Calculated properties

According to r²SCAN, OsTa2B2 (P4/mnc) has a Wulff shape elongation of 1, a flatness of the equilibrium crystal habit of 1.02, a Wulff area fraction of the main facet family of 45 %, a Wulff-averaged surface energy of 2.973 J/m2, an E_form (5 nm NP) of -0.430 eV atom⁻¹ and a Wulff shape sphericity Ψ of 0.95.